| compound | symmetry | system | theory | result |
|---|---|---|---|---|
| GeSi₇ | I4̄2m | - | DFT-PBE | a 5.508 Å; c-axis lattice parameter 11.02 Å; ρ_calc 2.675 g/cm³; nearest-neighbor distance averaged over all atoms 2.376 Å; shortest Ge–X distance (X in the first shell) 2.423 Å; maximum distance from Ge to its first-shell neighbors 2.423 Å |
| Ga₃InSSe₃ | P3m1 | uniaxially strained by +4.5% along [11̄00] | PBE+D3(BJ) | minimum optical phonon frequency ω_min at the Γ point (imaginary modes negative) 19.40 cm⁻¹ |
| Cl₂P₂ScTa | P6̄m2 | - | LDA (VWN) | DOS within ~0.2 eV of EF 0.596 states/eV per atom |
| AgLi₂NbO₄ | P6̄m2 | under 12 GPa pressure | DFT-PBEsol | DOS within ~0.2 eV of EF 0.181 states/eV per atom |